First-principles data

Crystal & Space group & Functional & Atomic volume [Å^3/atom] \\
\hline
SnGe9 & Imm2 & DFT-PBE & 25.1 \\